BiKS2(11-20) (space group R-3m, #166), 10.4 Å thin film; DFT-HSE06; EA 2.96 eV
BrCrLiP(11-20) (space group P3m1, #156), 5.3 Å thin film; DFT-PBEsol; magnetic moment per atom 0.75 Bohr magnetons per atom
CN2Ti3 (space group I4/mmm, #139); DFT-r2SCAN; cell volume per atom 9.7 Å³ per atom
MgO2Zn(010) (space group Pmc2_1, #26), 16.8 Å thin film; HSE06@PBE; EA 3.23 eV
Al3CoNi2(010) (space group P2_1/m, #11), 4.0 Å thin film; DFT-PBEsol; N(E) within ~0.2 eV of EF 0.821 states/eV per atom
HfTe2 (space group C2/m); PBE+D3(BJ); calculated E_gap 0.00 eV
Sc3AlN4 (space group P4/mmm); DFT-r2SCAN; calculated width of the largest electronic gap close to EF 0.464 eV; calculated E_LUMO − E_HOMO 0.464 eV
Sr2HfZrO6 (space group I4/m), (100) surface, 5.8 Å film; SevenNet-l3i5 (machine-learned potential); E_surf 0.94 J/m²
BiSb3Se2Te4 (space group Cm), sheet, 1 layer; RPBE+D3; me* 0.10 m_0
IrPtSi2(010) (space group Pmc2_1, #26), 6.0 Å thin film; DFT-PBEsol; average nearest-neighbor distance 2.322 Å; slab thickness between the outermost nuclei 5.994 Å; minimum interatomic distance 2.301 Å
CoGeNiSi(100) (space group P2_1, #4), 9.2 Å thin film; DFT-PBE; N(E) within ~0.2 eV of EF 0.626 states/eV per atom
Al2InN3(11-20) (space group P3m1, #156), 4.9 Å thin film; DFT-PBE; EA 4.21 eV
PtS4Sn(110) (space group Imma, #74), 5.1 Å thin film; DFT (LDA); EA 5.53 eV
Cd4O3S (space group P-43m, #215); DFT-r2SCAN (remark: doubtful: it includes the strain energy of another functional's geometry); CdO–CdS mixing energy (F-43m endmembers as reference) 44.15 meV per atom
LuIn3 (space group Pm-3m), (111) surface, 7.8 Å film; DFT (LDA) (remark: doubtful); N(E) within ~0.2 eV of EF 0.573 states/eV per atom
BNi2(101) (space group I4/mcm, #140), 6.4 Å thin film; PBE+rVV10L; workfunction 4.97 eV